Crystal; Case; Method; Remark; Result
bare (10-10) β-Si3N4; "surface Si atom (bonded to 3 N, and to Cl of the adsorbate; 0.3 Å above the adsorbate-free surface's top heavy atom) beside intact adsorbed SiMe3Cl, θ = 0.76 nm⁻²"; PBEsol ΔSCF on r2SCAN+rVV10 geometries; "its lab check passed, but had no case like this; at best metastable, as a reacted form is lower"; "Si 2p3/2 binding energy (referenced to the vacuum level of the adsorbate-free surface, calibrated to one measured line) 108.07 eV; Si 2p3/2 chemical shift referenced to the substrate's own Si 2p3/2 line 0.80 eV"
bare, unpassivated (001) surface of the C54 polymorph of TiSi2; "surface Si atom (bonded to Si and 4 Ti, and to Ti of the adsorbate; level with the adsorbate-free surface's top heavy atom) beside reacted Ti(NEtMe)4 (split into C9H24N3Ti (on Si and Ti) and C3H8N (on Ti)), θ = 0.64 nm⁻²"; PBEsol ΔSCF on r2SCAN+rVV10 geometries; "its lab check passed, but had no case like this; the thin slab distorts; the surface is metastable, as it has a lower form; other products may be lower"; "Si 2p3/2 BE (vs. EF, one-point calibration to experiment) 98.93 eV; Si 2p3/2 chemical shift referenced to the substrate's own Si 2p3/2 line -0.23 eV"